Calculated properties

Rb₃LaCl₆ [R3̄, No. 148], neutral Rb vacancy defect (VRb) (site 1 of 2), 30-atom cell, chemical potentials of the pure elements by MACE-MPA-0+D3(BJ) (machine-learned potential) → formation energy 3.78 eV
H₂MnPCO₆ [C2/m, No. 12], Ni substitutional on Mn (NiMn), 1/4 substitution by DFT-HSE06 → lattice constant a 6.042 Å, lattice constant b 14.88 Å, lattice constant c 5.511 Å, mean distance from the doped site to its 6 nearest neighbours 2.123 Å, change in volume per atom -2.131 %
Au₅Cu₄Ga₂ [C2/m, No. 12] by r²SCAN-L → density of states within about 0.4 eV of the Fermi level 0.288 states/eV per atom
Ag₁₂Zn₃Ga [P4/mmm, No. 123], neutral Ag vacancy defect (VAg) (site 1 of 5), simulation box of 32 atoms by optPBE-vdW → density of states within about 0.4 eV of the Fermi level 0.282 states/eV per atom